DFT results

1. Si in Fd-3m, Si vacancy at the 30° Shockley partial, Burgers vector 1/6⟨112⟩, line along ⟨110⟩, glide plane (111), core structure: glide set, with its core atoms paired along the line, one defect per 15.4 Å of line: DFT (r2SCAN) (remark: this method missed its lab check) defect–dislocation interaction energy at defect charge q = 0, with attraction counted as positive 1.72 eV, defect–dislocation interaction energy at defect charge q = -1, with attraction counted as positive 1.54 eV
2. molybdenum (Mo) in Im3̄m, P_Mo at the 1/2⟨111⟩ screw dislocation, 1/2⟨111⟩ dislocation, line along ⟨111⟩, one defect every 8.1 Å along the dislocation: DFT (PBEsol) (remark: the same calculation in r2SCAN missed its lab check in other metals) defect–dislocation binding energy, positive for attraction 0.90 eV
3. iridium (Ir) in Fm3̄m, Ir-site Co impurity at the edge dislocation (b = 1/2⟨110⟩), dislocation with b = 1/2⟨110⟩ lying along ⟨112⟩ in the (111) slip plane, defect–image distance 9.4 Å along the line: r²SCAN on PBEsol geometries (remark: this method missed its lab check in other metals) defect–dislocation binding energy, positive for attraction 0.41 eV
4. gallium(III) arsenide (GaAs) in F4̄3m, magnesium on the gallium sublattice at the As-core 30° Shockley partial dislocation, Burgers vector 1/6⟨112⟩, line along ⟨110⟩, glide plane (111), core structure: glide set, with its core atoms paired along the line, one defect per 16.0 Å of line: HSE06 on r²SCAN geometries (remark: the same calculation in r2SCAN missed its lab check in Si; includes the potential of a charged line, which depends on the cell) defect–dislocation interaction energy at defect charge q = -1, with attraction counted as positive 0.58 eV
5. rhodium metal (Rh) in Fm3̄m, substitutional Si (Rh site) at the 1/2⟨110⟩ dislocation of 60° character, dislocation with b = 1/2⟨110⟩ lying along ⟨110⟩ in the (111) slip plane, defect–image distance 8.0 Å along the line: r²SCAN on PBEsol geometries (remark: this method missed its lab check in other metals) defect–dislocation binding energy, positive for attraction 0.58 eV
6. W in Im-3m, Ni on W's site at the 1/2⟨111⟩ 71° mixed dislocation, Burgers vector 1/2⟨111⟩, line along ⟨111⟩, glide plane (110), one defect per 8.2 Å of line: DFT (PBEsol) (remark: the same calculation in r2SCAN missed its lab check) defect–dislocation binding energy, positive for attraction 1.65 eV
7. silicon carbide (SiC) in P6₃mc, interstitial H at the core of the basal 30° Shockley partial dislocation with C core atoms, 4H polytype, Burgers vector 1/3⟨1-100⟩, line along ⟨11-20⟩, glide plane (0001), core structure: glide set, with its core atoms paired along the line, one defect per 12.3 Å of line: HSE06 on r²SCAN geometries (remark: the same calculation in r2SCAN missed its lab check in Si; the core shifts or is rebuilt, so it depends on the defects' spacing) binding energy to the dislocation (positive = attractive) at a Fermi level 0.46 eV above the VBM 1.40 eV, binding energy to the dislocation (positive = attractive) at a Fermi level 2.39 eV above the VBM 2.80 eV
8. gallium(III) nitride (GaN) in P6₃mc, Ni replacing Ga at a screw-type threading dislocation with a c-type Burgers vector, b = [0001], u = [0001], lowest-energy core of those found, linear defect density 1/(10.4 Å): HSE06 on r²SCAN geometries (remark: the same calculation in r2SCAN missed its lab check in Si) defect–dislocation interaction energy at defect charge q = 0, with attraction counted as positive 2.45 eV, defect–dislocation interaction energy at defect charge q = -1, with attraction counted as positive 1.49 eV